DFT-PBEsol run on Zr4O7S (Pmm2) finished: harmonic mean of the directional hole effective masses = 1.146 m_e
DFT-PBE run on HfMoN2 (P-3m1), -1.6% equibiaxial strain in (11-20) finished: density of states within about 0.2 eV of the Fermi energy = 0.300 states/eV per atom, avg. Fermi velocity vF = 3.605 10⁵ m/s, energy relative to the unstrained structure = 11.58 meV/atom, ⟨σ∥⟩ (tension positive) = -10.57 GPa
DFT-PBEsol run on Mo4AlSe8 (R3m) (remark: doubtful: it includes the strain energy of another functional's geometry) finished: formation energy per atom = -0.64 eV per atom
DFT (r2SCAN) run on As4SeS (Pc), at 3 GPa finished: calculated bandgap energy = 0.00 eV
hybrid DFT (HSE06) run on HgZnSiS4 (I-4) finished: calculated bandgap energy = 2.80 eV
DFT-PBEsol run on BaCaHfZrO6 (I-4) finished: formation energy per atom = -3.36 eV per atom
MACE-MPA-0 (machine-learned potential) run on Sr2LaRuO6 (R-3) finished: lowest zone-centre optic mode frequency (negative when imaginary) = 90.81 1/cm
DFT (r2SCAN) run on Co2AgAu (P-6m2), +2.25% strain along [1-100], no Poisson relaxation finished: calculated bandgap energy = 0.00 eV